First-principles data

* BaPdTe (P6_3/mmc): SOGGA calculated ε(lowest unoccupied) − ε(highest occupied) 0.000 eV
* Cu4Hf3Sn4 (I-42m), neutral Cu vacancy (VCu), simulation box of 33 atoms: HSE06 calculated ε(lowest unoccupied) − ε(highest occupied) 0.000 eV
* LiSn2BiSe4 (P2/m), neutral Bi-on-Sn antisite (BiSn) (site 1 of 2), simulation box of 32 atoms: mBEEF calculated ε(lowest unoccupied) − ε(highest occupied) 0.000 eV
* LiSrBO3 (P21/c), Si substituting for B, 1 in 4: PBEsol calculated ε(lowest unoccupied) − ε(highest occupied) 0.969 eV
* In2GaP3 (P-4m2), neutral H interstitial, 24-atom cell: HSE06 calculated ε(lowest unoccupied) − ε(highest occupied) 0.000 eV
* CuC2N3 (Cmcm), Ir-on-Cu substitution (IrCu), substitution level 1/6: HISS calculated ε(lowest unoccupied) − ε(highest occupied) 1.838 eV, net spin magnetisation per cell 2 μB, maximum atom-resolved spin moment 1.078 μB
* ilmenite-type ZnGeO3, Re-on-Zn substitution (ReZn), substitution level 1/8: PBE0-1/3 calculated ε(lowest unoccupied) − ε(highest occupied) 1.748 eV, net spin magnetisation per cell 1 μB, maximum atom-resolved spin moment 0.636 μB
* Ag2TlAlS4 (I-4), In substituting for Al, 1 in 4: HSE06 calculated ε(lowest unoccupied) − ε(highest occupied) 1.401 eV